Computed values

LAK on r²SCAN geometries run on amorphous mixed oxide of indium, gallium and zinc in the atomic proportions 1:1:4, Zn atom (bonded to 4 O at 1.96 to 2.06 Å), sample 4, generated by quenching, no defect introduced (remark: such values missed their lab check; a learned potential made the glass) finished: ⁶⁷Zn NMR quadrupolar coupling parameter C_Q = 23.1 MHz
unimolecular rate theory on ωB97M-V//PBE0-D3(BJ) run on gaseous AlClF2, 10 Pa in a N2 background of 100 Pa (remark: this method missed its lab check on main-group rates) finished: lg(k_upper / s⁻¹) at 100 °C, one-step unimolecular decomposition, sum over channels = -54.4, lg(k_upper / s⁻¹) at 200 °C, one-step unimolecular decomposition, sum over channels = -40.2, lg(k_upper / s⁻¹) at 300 °C, one-step unimolecular decomposition, sum over channels = -31.0, lg(k_upper / s⁻¹) at 400 °C, one-step unimolecular decomposition, sum over channels = -24.6